rev-vdW-DF2 predicts that CH3C(C)CH3 adsorbed on Ru(10-15) has a nearest surface Ru distance from adsorbate C of 2.04 Å, a nearest surface Ru distance from adsorbate H of 1.89 Å, a d_max(C-C) within the adsorbate of 1.52 Å and a d(C–H) in the adsorbate of 1.19 Å.
ωB97M-V//ωB97X-D3(BJ) predicts that the gas-phase proton-transfer reaction ScCl3 + HCOOH → Sc(HCOO)Cl2 + HCl (remark: this method missed its lab check on transition metals' reaction enthalpies) has a ΔH_rxn at 298 K of -58.8 kJ/mol, a ΔG_r at 1 bar and 100 °C of -49.5 kJ/mol, a ΔG_r at 1 bar and 200 °C of -47.2 kJ/mol, a ΔG_r at 1 bar and 300 °C of -45.1 kJ/mol and a ΔG_r at 1 bar and 400 °C of -43.1 kJ/mol.
LAK on r2SCAN geometries gives a Ga atom (bonded to 4 O; 3.05 Å from the defect) at an O vacancy (charge 0; the missing O was bonded to 1 Ga and 3 Zn; nearest metals Zn at 2.1 Å, Zn at 2.1 Å, Zn at 2.5 Å, Ga at 2.6 Å and Ga at 3.1 Å) in amorphous multicomponent oxide with In, Ga and Zn cations in a mole ratio of 1:3:6 (remark: such values missed their lab check; a learned potential made the glass) a ⁷¹Ga quadrupole coupling C_Q (eQV_zz/h) of 23.8 MHz.
transition-state theory on r2SCAN+rVV10 gives the reaction Ru(tmm)(CO)3 → Ru(tmm)(CO)2* + CO* (Ru(tmm)(CO)3 = tricarbonyl(trimethylenemethane)ruthenium) at a full inhibitor layer of butyltrihydroxysilane (bound by Si(nBu)(OH)3 → SiC4H11O3* + ½ H2; 5.6 per nm²) on bare TiN(100) surface (A = 1.78 nm², P = 10 Pa) (remark: not checked against measurements; a surface atom is drawn up, over an unknown barrier; from a constrained structure, not a true saddle; its electronic state is in doubt; the final products' energy is unknown; with estimated vibrations) a log10(r_net / s⁻¹) per site at 150 °C, competing reactions neglected of -115.4, a log10(r_net / s⁻¹) per site at 250 °C, competing reactions neglected of -93.8 and a log10(r_net / s⁻¹) per site at 350 °C, competing reactions neglected of -79.1.
optB88-vdW//r2SCAN+rVV10 gives the reaction Hf(NMe2)4 → C8H23HfN4* + H* (by C-H scission; Hf(NMe2)4 = tetrakis(dimethylamido)hafnium) at a full inhibitor layer of ethanol (bound by EtOH → C2H5O* + ½ H2; 4.7 per nm²), less one molecule per cell, on clean Cu(111) surface (slab cell with a surface area of 1.48 nm²) (remark: not checked against measurements; from a constrained structure, not a true saddle; the inhibitors move aside, over an unknown barrier) a transition-state energy relative to the separated reactants of 0.27 eV and a ΔE‡ (from the adsorbed state) of 1.27 eV.
B3LYP-D4/C-PCM with no outer waters predicts that the aqueous [Sc(HO2)2(H2O)4]⁺ ion (distorted dodecahedral, singlet, ligand bound by 2 O and 2 OH, protonated at coordinated O ×2; ligand, in any protonation state: peroxide) has an O–H bond length for the most positively charged H of 0.971 Å, a zero-point vibrational energy (ZPVE) of 346.4 kJ/mol and a number of atoms directly bonded to the scandium atom of 8.
HSE06 on r2SCAN geometries gives diamond-structure Ge (Fd-3m) in which Sb replaces 0.781% of the atoms (N_Sb = 3.4×10²⁰ cm⁻³) (periodically repeated neutral dopants, lattice constants fixed at the undoped r2SCAN values, no SOC, L-point conduction band edge) (remark: not checked against measurements; the band edge that is followed isn't the host's outermost in this method) a calculated E_g (undoped host) of 0.736 eV.
r2SCAN on r2SCAN+rVV10 geometries gives the adsorbed product of the step GeH4 → GeH3* + H* on bare Ir(111) (coverage 0.98 per nm²) (remark: the product may have lower forms) a work function Φ of the adsorbate/substrate system of 5.50 eV.
a mean-field microkinetic model on rev-vdW-DF2 (worse than guessing on published processes) gives thermal ALD of TaSi2 on Si-terminated TaSi2(10-12) from Ta((CH3)3CN)(N(CH3)2)3, then SiCl4, then H2 (doses: 10 Pa for 2 s then 100 Pa for 10 s then 100 Pa for 10 s, with 5 s purges) (remark: this model missed its lab check; growth from the precursor alone may be false; the model has no sink for the precursor's carbon, so any that stays limits growth; saturation is unsure, as dense layers rebuild the surface; no growth of TaSi2, with solid TaC favoured; that may be false, as this functional puts deposition too far uphill; not yet steady) a net Si loading per cycle at T = 200 °C of 0.025 atoms/nm² and a net Ta loading per cycle at T = 200 °C of 0.00 atoms/nm².
HSE06 on r2SCAN geometries predicts that Sb-substituted 4H-SiC (P63mc, 6.25% of Si atoms replaced, dopant density 3.0×10²¹ cm⁻³) (periodic neutral impurity centers of 3m symmetry, pseudo-cubic site with a first shell of 4 C, pristine r2SCAN lattice vectors, non-SOC calculation) (remark: not checked against measurements; another form is close in energy, and other methods may prefer it) has a VBM energy of the doped crystal relative to the pristine VBM, after alignment at the host cores of -0.099 eV, a Bloch spectral weight of the VB edge of 97 %, a fraction of the valence band edge state on antimony of 3.1 %, a doping-induced conduction band edge shift (aligned at the host cores) of -0.271 eV, an unfolded weight at the conduction band edge E_c of 97 % and a Sb character of the CBM of 17 %.
r2SCAN+rVV10 gives wurtzite GaN co-doped with Zn (8.33% of cation sites) and Sn (8.33% of cation sites) (0 GPa, Ga40Zn4Sn4N48 quasirandom supercell, single configuration) a crystal volume per cation-sublattice site of 23.30 Å^3, a lattice constant ratio (c/a) of 1.626 and an average internal structural parameter u of 0.3776.
DFT (r2SCAN) gives the 11 O atoms (those within 4 Å of the defect) at an O vacancy (charge 0; the missing O was bonded to 2 In and 1 Ga; nearest metals Ga at 1.6 Å, In at 1.7 Å, In at 2.5 Å, In at 3.5 Å and In at 3.5 Å) in amorphous InGaZnO4 (cooled at 270 K/ps) (remark: not checked against measurements; a learned potential made the glass) a mean initial-state O 1s core-level shift (CLS) in binding energy vs. the same atoms without the defect of 0.02 eV.
r2SCAN with HSE06 band edges gives a Mg substitutional on Zn (Mg_Zn) in ZnSe (optimal growth conditions for doping, Mg at -1.24 eV and Zn at 0 eV on a chemical-potential scale where the pure elements are 0) (remark: not checked against measurements) an E_form at the VBM (q = 0) of 0.12 eV and a defect formation energy at mid-gap of 0.12 eV.
r2SCAN+rVV10 gives the reaction [C6H14Si]H* + RuO4 → [C6H14Si]ORuO2(OH)* at a full inhibitor layer of butyl(dimethylamino)dimethylsilane (bound by SiMe2(nBu)(NMe2) + H* → SiC6H15* + C2H7N; 2.1 per nm²), less one molecule per cell, on amorphous SiO2 with 4.1 OH per nm² (1.45 nm² cell) (remark: one patch of a glass that a learned potential made; the slab has a lower form) a reacting H-O distance at the transition state of 1.18 Å, a reacting C-O distance at the transition state of 2.50 Å and a reacting C-H distance at the transition state of 1.38 Å.
transition-state theory on HSE06-D3(BJ)//r2SCAN+rVV10 with a ωB97M-V cluster correction predicts that the etch step (*Ge)(*GeH)(*Si)Si(OH) + HBr(g) → (*Ge)(*GeH)SiBr(OH) + *SiH (HBr breaking the Si-Si back bond) on Si0.5Ge0.5(100), with OH on each dimer's Si and H on its Ge, on alternate sides of the row (at the Si that starts bonded to O at 1.66, Si at 2.36, Ge at 2.40 and Ge at 2.47 Å, whose 2.36 Å bond breaks, 1.22 nm² cell) (remark: r2SCAN+rVV10 missed its lab check on barriers; a lower path may exist; one random arrangement of the alloy; other bonds change too) has a log10 of the forward rate per vacant site (s⁻¹) from the gas at a reactant partial pressure of 1 Torr and 25 °C of -12.9, a log10 of the forward rate per vacant site (s⁻¹) from the gas at a reactant partial pressure of 1 Torr and 250 °C of -6.3, a log10 of the forward rate per vacant site (s⁻¹) from the gas at a reactant partial pressure of 1 Torr and 600 °C of -2.7, a log10 of the rate constant in s⁻¹ for reaction from the adsorbed state at 25 °C of -9.5, a log10 of the rate constant in s⁻¹ for reaction from the adsorbed state at 250 °C of 0.1 and a log10 of the rate constant in s⁻¹ for reaction from the adsorbed state at 600 °C of 5.3.
r2SCAN + T-matrix and Boltzmann transport gives H on O's site in monoclinic ZrO2 (space group P21/c) (threefold O site, charge +1, no free-carrier scattering, 1e20 defects/cm³, averaged over directions) (remark: this method missed its lab check on dopants that give free carriers; the host's anharmonic force constants fit less well than usual) a lattice thermal conductivity κ_L at 300 K in the mass-only approximation for defect scattering of 10.7 W/m·K.
PBE0-D3(BJ)/SMD//B3LYP-D4 gives the aqueous cleavage of the Si-O bond of SiF-O at a corner of the cage Si4O6, whose other corners bear H (a cluster model of SiO2) by HF2⁻ (3 additional explicit water molecules, 1 M etchant, associative pathway, not the lowest path found) (remark: this method missed its lab check) a Δ‡G at 25 °C (greatest increase from the reactants or any preceding local minimum) of 37.7 kJ/mol.
optB88-vdW//r2SCAN+rVV10 gives the reaction Hf(NMe2)4 → Hf(NMe2)3* + NMe2* (Hf(NMe2)4 = tetrakis(dimethylamido)hafnium) at a full inhibitor layer of diethyl sulfide (bound by Et2S → C2H5S* + C2H5*; 2.7 per nm²), less one molecule per cell, on clean W(110) surface (slab cell with a surface area of 1.48 nm²) (remark: not checked against measurements; the inhibitors move aside, over an unknown barrier) a ΔE_r for forming the adsorbed products from the non-interacting reactants of -0.47 eV.
r2SCAN + a Boltzmann size-effect model predicts that α-LiBi ((100) surface orientation, [010] transport direction, no grain boundaries, purely diffuse surface scattering) (remark: not checked against measurements; its bulk resistivity comes from a calculation that missed its lab check) has a square-wire resistivity at 295 K and 5 nm linewidth of 16.0 μΩ cm, a square-wire resistivity at 295 K and 10 nm linewidth of 12.9 μΩ cm and a square-wire resistivity at 295 K and 20 nm linewidth of 11.4 μΩ cm.
PBEsol + Boltzmann transport gives fcc Cu(110) with a thin melt-quenched Ta overlayer (26×10¹⁴ atoms/cm² in the layer, 2-sample average, 108 Å² lateral cell) (remark: the same calculation in r2SCAN missed its lab check; a learned potential made the layer; so thin a layer can crystallize, which makes the result depend on the cell) a complement of the specularity parameter, 1 - p (0 for specular scattering) of 0.985, a direction-averaged (ρ − ρ_bulk)·d per surface of a thick film of 12.91 μΩ cm nm, a (ρ − ρ_bulk)·d per surface of a thick film, current parallel to [1-10] of 12.73 μΩ cm nm and a (ρ − ρ_bulk)·d per surface of a thick film, current parallel to [001] of 13.09 μΩ cm nm.
CCSD(T)//ωB97X-D3(BJ) predicts that gaseous AlH2(OEt) (name: ethoxodihydridoaluminium) (remark: not checked against measurements) has an ionisation energy (vertical) of 10.67 eV, an adiabatic ionisation potential (AIP) of 9.81 eV, an adiabatic electron affinity (AEA) of 0.14 eV and an anion vertical detachment energy of 0.90 eV.
r2SCAN-D4//ωB97X-D3(BJ) gives the process SiFCl2(g) + e⁻ → SiFCl(g) + Cl⁺(g) + 2e⁻ (remark: not checked against measurements) a thermochemical threshold at 0 K of 16.11 eV.
HSE06 on r2SCAN+rVV10 geometries gives Sc-doped wurtzite AlN with Sc on 41.7% of cation sites ((0001)-oriented film at -3% biaxial strain, single Al28Sc20N48 special quasirandom structure) (remark: this method missed its lab check) a calculated band gap E_g (counting any defect levels) of 4.72 eV.
r2SCAN with semicore states gives an In atom (bonded to 6 O at 2.07 to 2.52 Å) in amorphous In-Ga-Zn oxide (In:Ga:Zn = 1:2:1) (defect-free, quenched sample 2) (remark: such values missed their lab check, which had only other elements; a learned potential made the glass) a ¹¹⁵In nuclear quadrupole coupling constant (C_Q) of -237 MHz.
r2SCAN + Landauer transport predicts that bcc-Nb ATGB Σ3 (55-4)/(-1-18) (tilt axis [1-10]) (remark: this method missed its lab check; may not be converged) has an AR of 0.475 fΩ m², a mean electron reflectance with the (55-4) grain as the incident side of 46.8 %, a mean electron reflectance with the (-1-18) grain as the incident side of 48.1 % and a specific Landauer conductance (per unit area) of 0.9995 ×10¹⁵ S/m².
hybrid DFT (HSE06) predicts that an adatom of Cs on free-standing monolayer 2H-WS2 (remark: such sites, shapes and spins missed their lab check) has a net spin polarization N_↑ − N_↓ in the +1 charge state of 0.0 μ_B, a minimum Cs–S distance for defect charge +1 of 3.61 Å, a h_Cs above the outer atomic plane (q = +1) of 3.10 Å and a q_Bader(Cs), charge state +1 of 0.94 e.
transition-state theory on optB88-vdW//r2SCAN+rVV10 gives tetrakis(dimethylamido)hafnium adsorbed on a full inhibitor layer of ethanol (bound by EtOH + OH* → C2H5O* + H2O; 5.4 per nm²), less one molecule per cell, on amorphous Al2O3 with 7.2 OH per nm² (1.11 nm² cell, gas at 10 Pa) (remark: not checked against measurements; one patch of a glass that a learned potential made; the slab has a lower form; with estimated vibrations) a log10 θ_eq of the intact molecule at 250 °C, neglecting reactions of -4.6.
HSE06 on r2SCAN geometries predicts that a Ga atom (bonded to 4 O; to 5 O without the defect; 2.30 Å from the defect) at an O vacancy (charge +2; the missing O was bonded to 1 In and 2 Ga; nearest metals Ga at 2.0 Å, In at 2.1 Å, Ga at 2.3 Å, Zn at 2.7 Å and In at 3.4 Å) in amorphous multicomponent oxide with In, Ga and Zn cations in a mole ratio of 3:1:1 (remark: such values missed their lab check; a learned potential made the glass) has a ⁷¹Ga quadrupole coupling C_Q (eQV_zz/h) of -14.4 MHz.
DFT (LDA) predicts that Al-doped polar orthorhombic Hf0.5Zr0.5O2 (Pca2₁) with Al on 6.25% of cation sites and charge-compensating vacancies on 1.56% of O sites (ε_biax = -2%, (001) film, one Hf15Zr15Al2O63 SQS, monodomain, axes: 1 long, 3 along P (P = 0 in fluorite)) (remark: not checked against measurements) has an elastic stiffness C11 of 434 GPa, an elastic stiffness C22 of 418 GPa, an elastic stiffness C33 of 441 GPa, an elastic stiffness C23 of 161 GPa, an elastic stiffness C13 of 143 GPa and an elastic stiffness C12 of 201 GPa.
PBEsol ΔSCF on r2SCAN+rVV10 geometries predicts that a surface Rh atom (bonded to H and 9 Rh; level with the adsorbate-free surface's top heavy atom; one of 6 alike) beside reacted AsH3 (split into As (on Rh) and 3 × H (on Rh)) on clean Rh(111) surface (areal coverage of 1.01 per square nanometer) (remark: its lab check passed, but had no case like this; other products may be lower) has a Rh 3d5/2 core-level binding energy (CLBE, Fermi-level reference, aligned to one measured peak) of 306.82 eV and a Rh 3d5/2 core-level shift with respect to the substrate line of -0.40 eV.
ωB97M-V//ωB97X-D3(BJ) gives the gas-phase ion-pair formation e⁻ + ZnEt2(PMe3) → ZnEt(PMe3)⁺ + C2H5⁻ + e⁻ (remark: not checked against measurements) a thermochemical threshold at 0 K of 7.51 eV.
RPBE//rev-vdW-DF2 gives TaCp(NH)(CO)2 adsorbed on N-terminated ε-TaN(10-11) (remark: the same calculation in rev-vdW-DF2 missed its lab check; some starts fell apart, so it may be short-lived) an E_f [Ta(s)/CH4(g)/H2O(g)/NH3(g)/H2(g) references] of 6.86 eV.